Computed values

| compound | symmetry | theory | lowest ω_opt(Γ) (< 0 if imaginary) [cm^-1] |
|---|---|---|---|
| CuAgAl2S3Te | No. 8 | MACE-MPA-0+D3(BJ) (machine-learned potential) | 58.85 |